Y₇GaN₈ (space group P6̄m2) by PET-OMAD-S (machine-learned potential) → B0 133 GPa
Co₃NiSiGe (space group Pm), +1.5% (010) biaxial strain by GGA-PBE → D(E) averaged from about 0.4 eV below to about 0.4 eV above EF 0.866 states/eV per atom, spin polarization near the Fermi level -29.19 %, largest atomic spin magnetic moment 0.795 μB, strain energy 4.389 meV/atom, average in-plane stress (σxx + σyy)/2 (tensile > 0) 4.065 GPa
InAlAsBi (space group R3m) by GGA-PBE → formation energy from the elements -0.12 eV per atom
NaNbN₂ (space group R3̄m), +2% (0001) biaxial strain by r²SCAN → calculated direct gap Eg,dir 1.510 eV